Simulation summary

a Si dangling bond back-bonded to three N atoms near the interface of Si₃N₄ on the polar faces of Al₀.₂₅Ga₀.₇₅N (5.1 Å into the amorphous Si3N4 from interface 2, the N face, (000-1), of Al0.25Ga0.75N against Si3N4, total charge 0, reaction: Si-H + H′2 → Si-H′ + HH′) was studied in r2SCAN+rVV10 (remark: one path at one site in one model; not checked against measurements), where its energy of the reaction's starting structure, taking the isolated uncharged passivated site plus H₂ in vacuum as zero equals 0.34 eV and its E_TS − [E(neutral passivated site) + E(H₂, gas)] equals 2.62 eV. Within DFT (PBEsol), tetragonal P42/nmc ZrO₂ with Lu substituting 18.8% of the cation sites and charge-compensating vacancies on 4.69% of the O sites (unstressed, disorder represented by a single Zr₂₆Lu₆O₆₁ quasirandom cell) (remark: not checked against measurements; nearer to cubic than to tetragonal) is found to have a shortest edge length of the pseudo-cubic unit cell of 5.100 Å, an intermediate pseudo-cubic cell parameter of 5.120 Å and a longest edge of the pseudocubic cell of 5.122 Å. Within DD-PBE0, N_O in a-InGaZnO₄ (cooling rate 270 K/ps) (O site with nearest neighbors before doping at 2.00 and 2.00 Å (Zn), 2.09 Å (In) and 2.26 Å (Ga), E_C − E_F = 0, energies referred to ½N₂ and ½O₂) (remark: a learned potential made the glass; not checked against measurements, and a related check on crystals missed; one site in one model; includes a lasting rearrangement of the glass) is found to have an energy required to form the defect in charge state +1 of 5.15 eV. N at a Σ = 13 (314̄0)[0001] symmetric tilt GB in hexagonal close-packed Ru (solute coverage of one atom per 0.83 nm²) was studied in DFT (PBEsol) (remark: the same calculation in r2SCAN missed its lab check), where its solute trapping energy at the most stable trap site relative to an interstitial site in bulk Ru, negative if trapped equals -1.57 eV. Within ωB97X-D3(BJ), gaseous Zn(SiCl3)Cl (name: chloro(trichlorosilyl)zinc) is found to have a ZPE of 0.209 eV, a lowest harmonic frequency of 51 1/cm and a highest harmonic vibrational frequency of 592 1/cm. Within HSE06-D3(BJ)//r2SCAN+rVV10, the ligand transfer F* + TiCl4 → Cl* + TiFCl3, which hands Cl to a top Ga atom (originally bonded to 3 F and 2 O; already with 1 Cl in place of as many F) on fluorinated β-Ga₂O₃ (010) surface with an F coverage of 11.6 nm⁻² (surface unit cell of 1.37 nm²) (remark: not checked against measurements; the surface is metastable, as it has a lower form) is found to have an adsorption energy before reaction (negative if bound) of -1.30 eV and a reaction energy to the adsorbed products, referenced to the separated reactants, excluding desorption of -1.32 eV. Silver in an interstitial position in hexagonal La₂O₃ [P3̄m1] was studied in r2SCAN with HSE06 band edges (remark: a lower state may be missing; such peaks were too low in GaN), where its luminescence band maximum for radiative capture of a hole by the defect with charge -1 equals 2.68 eV. SiGe (space group F-43m) doped with Sn to 1.5×10²¹ cm⁻³ (6.25% substitution of Si) (ordered alloy, periodically repeated neutral dopants, lattice constants fixed at the undoped r2SCAN values, no SOC) was studied in r2SCAN meta-GGA (remark: the same calculation in HSE06 missed its lab check), where its calculated ΔE_g on doping (host-like band edges) equals -0.054 eV.